First-principles data

At the DFT-HSE06 level, Mo5Al3(001) surface [I4/mcm] (t_film = 4.4 Å) (remark: doubtful: it includes the strain energy of another functional's geometry) shows a surface energy of 2.3 J/m2.